Calculated properties

We ran r²SCAN + spin-orbit coupling on electrons in SrCu2GeSe4 (Ama2) (remark: The undoped crystal's own electrons and holes change the coefficient by 10 μV/K or more up to 10¹⁸ per cm³ at 900 K, and the second set's often at heavier doping and lower temperature too. Those values hang on the gap, and on giving electrons and holes the same relaxation time. r2SCAN usually makes a gap too narrow. HSE06 gives these bands a gap of 1.70 eV) and found that its Seebeck coefficient at 600 K (doping 1e+18 per cm³) is -592 μV/K, its Seebeck coefficient at 600 K (doping 1e+19 per cm³) is -395 μV/K, its Seebeck coefficient at 600 K (doping 1e+20 per cm³) is -208 μV/K and its Seebeck coefficient at 600 K (doping 1e+21 per cm³) is -59 μV/K.
We ran r²SCAN + spin-orbit coupling on holes in monoclinic AgB4O6F (C2) (remark: The holes are so heavy that they may hop rather than move in bands, which the calculation assumes) and found that its Seebeck coefficient at 600 K (doping 1e+18 per cm³) is 838 μV/K, its Seebeck coefficient at 600 K (doping 1e+19 per cm³) is 640 μV/K, its Seebeck coefficient at 600 K (doping 1e+20 per cm³) is 441 μV/K and its Seebeck coefficient at 600 K (doping 1e+21 per cm³) is 239 μV/K.
When holes in triclinic SrSe2O5 (P-1) is calculated with r²SCAN + spin-orbit coupling (remark: The holes are so heavy that they may hop rather than move in bands, which the calculation assumes), the Seebeck coefficient at 600 K (doping 1e+18 per cm³) is 743 μV/K, the Seebeck coefficient at 600 K (doping 1e+19 per cm³) is 544 μV/K, the Seebeck coefficient at 600 K (doping 1e+20 per cm³) is 346 μV/K and the Seebeck coefficient at 600 K (doping 1e+21 per cm³) is 152 μV/K.
We ran HSE06 + spin-orbit coupling on holes in matlockite-type BiOI and found that its Seebeck coefficient at 600 K (doping 1e+18 per cm³) is 767 μV/K, its Seebeck coefficient at 600 K (doping 1e+19 per cm³) is 569 μV/K, its Seebeck coefficient at 600 K (doping 1e+20 per cm³) is 372 μV/K and its Seebeck coefficient at 600 K (doping 1e+21 per cm³) is 182 μV/K.
We ran r²SCAN + spin-orbit coupling on holes in triclinic CaSi2B2O8 (P-1) and found that its Seebeck coefficient at 600 K (doping 1e+18 per cm³) is 722 μV/K, its Seebeck coefficient at 600 K (doping 1e+19 per cm³) is 524 μV/K, its Seebeck coefficient at 600 K (doping 1e+20 per cm³) is 326 μV/K and its Seebeck coefficient at 600 K (doping 1e+21 per cm³) is 133 μV/K.
When holes in triclinic Li3VO4·8H2O (P1) is calculated with r²SCAN + spin-orbit coupling (remark: The holes are so heavy that they may hop rather than move in bands, which the calculation assumes), the Seebeck coefficient at 600 K (doping 1e+18 per cm³) is 841 μV/K, the Seebeck coefficient at 600 K (doping 1e+19 per cm³) is 643 μV/K, the Seebeck coefficient at 600 K (doping 1e+20 per cm³) is 444 μV/K and the Seebeck coefficient at 600 K (doping 1e+21 per cm³) is 245 μV/K.
We ran r²SCAN + spin-orbit coupling on CB electrons in cubic Al4Sb3As (P-43m) and found that its Seebeck coefficient at 600 K (doping 1e+18 per cm³) is -414 μV/K, its Seebeck coefficient at 600 K (doping 1e+19 per cm³) is -236 μV/K and its Seebeck coefficient at 600 K (doping 1e+20 per cm³) is -138 μV/K.
We ran HSE06 + spin-orbit coupling on CB electrons in orthorhombic HgP2 (Pna21) and found that its Seebeck coefficient at 600 K (doping 1e+18 per cm³) is -655 μV/K, its Seebeck coefficient at 600 K (doping 1e+19 per cm³) is -457 μV/K, its Seebeck coefficient at 600 K (doping 1e+20 per cm³) is -266 μV/K and its Seebeck coefficient at 600 K (doping 1e+21 per cm³) is -107 μV/K.
We ran r²SCAN + spin-orbit coupling on CB electrons in layered perovskite Na2La2Ti3O10 and found that its Seebeck coefficient at 600 K (doping 1e+18 per cm³) is -532 μV/K, its Seebeck coefficient at 600 K (doping 1e+19 per cm³) is -333 μV/K, its Seebeck coefficient at 600 K (doping 1e+20 per cm³) is -139 μV/K and its Seebeck coefficient at 600 K (doping 1e+21 per cm³) is -54 μV/K.
We ran HSE06 + spin-orbit coupling on CB electrons in monoclinic ZnInGeAs3 (Cm) and found that its Seebeck coefficient at 600 K (doping 1e+18 per cm³) is -257 μV/K, its Seebeck coefficient at 600 K (doping 1e+19 per cm³) is -189 μV/K and its Seebeck coefficient at 600 K (doping 1e+20 per cm³) is -108 μV/K.
We ran HSE06 + spin-orbit coupling on holes in delafossite CuScO2 (R-3m) and found that its Seebeck coefficient at 600 K (doping 1e+18 per cm³) is 846 μV/K, its Seebeck coefficient at 600 K (doping 1e+19 per cm³) is 648 μV/K, its Seebeck coefficient at 600 K (doping 1e+20 per cm³) is 449 μV/K and its Seebeck coefficient at 600 K (doping 1e+21 per cm³) is 249 μV/K.
When CB electrons in wurtzite BeSe is calculated with r²SCAN + spin-orbit coupling, the Seebeck coefficient at 600 K (doping 1e+18 per cm³) is -678 μV/K, the Seebeck coefficient at 600 K (doping 1e+19 per cm³) is -482 μV/K, the Seebeck coefficient at 600 K (doping 1e+20 per cm³) is -300 μV/K and the Seebeck coefficient at 600 K (doping 1e+21 per cm³) is -143 μV/K.
We ran HSE06 + spin-orbit coupling on holes in orthorhombic BaCaMgSbP (Cmc21) and found that its Seebeck coefficient at 600 K (doping 1e+18 per cm³) is 585 μV/K, its Seebeck coefficient at 600 K (doping 1e+19 per cm³) is 388 μV/K, its Seebeck coefficient at 600 K (doping 1e+20 per cm³) is 198 μV/K and its Seebeck coefficient at 600 K (doping 1e+21 per cm³) is 69 μV/K.
When holes in orthorhombic Cu2SiTe2Se (Cmc21) is calculated with HSE06 + spin-orbit coupling, the Seebeck coefficient at 600 K (doping 1e+18 per cm³) is 647 μV/K, the Seebeck coefficient at 600 K (doping 1e+19 per cm³) is 450 μV/K, the Seebeck coefficient at 600 K (doping 1e+20 per cm³) is 258 μV/K and the Seebeck coefficient at 600 K (doping 1e+21 per cm³) is 90 μV/K.
When holes in monoclinic Rb3TlO3 (P21/c) is calculated with r²SCAN + spin-orbit coupling (remark: The holes are so heavy that they may hop rather than move in bands, which the calculation assumes), the Seebeck coefficient at 600 K (doping 1e+18 per cm³) is 846 μV/K, the Seebeck coefficient at 600 K (doping 1e+19 per cm³) is 648 μV/K, the Seebeck coefficient at 600 K (doping 1e+20 per cm³) is 450 μV/K and the Seebeck coefficient at 600 K (doping 1e+21 per cm³) is 252 μV/K.
When holes in rhombohedral RbSmSe2 (R-3m) is calculated with r²SCAN + spin-orbit coupling, the Seebeck coefficient at 600 K (doping 1e+18 per cm³) is 564 μV/K, the Seebeck coefficient at 600 K (doping 1e+19 per cm³) is 368 μV/K, the Seebeck coefficient at 600 K (doping 1e+20 per cm³) is 190 μV/K and the Seebeck coefficient at 600 K (doping 1e+21 per cm³) is 76 μV/K.